Computed values

SnTl2F2BrCl3 in C2, #5 by rev-vdW-DF2 => excess enthalpy over a mechanical mixture of C2/m Tl2SnF2Cl4 and C2/m Tl2SnF2Br4 0.930 meV/atom